First-principles data

Task: estimate the rev-vdW-DF2//r²SCAN+rVV10 result for the reaction HfCl4 → HfCl3* + Cl* at a full inhibitor layer of 3-hexyne (bound by hexyne → C6H9* + H*; 2.6 per nm²) on pristine C54-TiSi2(001) (supercell area of 1.57 nm²) (remark: not checked against measurements; other bonds change too; the slab has a lower form).
Answer: reaction energy (from the separated reactants to the adsorbed products) 0.71 eV

Q: What does rev-vdW-DF2 on r²SCAN+rVV10 geometries give for one Ne atom in densified amorphous SiO2 (at one cell's bottleneck, in a ring of 7 Si and 7 O atoms, centred 2.06 Å from the nearest atom of the undisturbed glass, closest contact Ne to O 2.30 Å) (remark: not checked against measurements; the glass is a bond-switching model)?
A: The barrier to permeation (highest point of the easiest path through the glass, relative to the free gas) is 1.04 eV and the barrier to diffusion (highest point of the easiest path through the glass, relative to the lowest site) is 1.08 eV.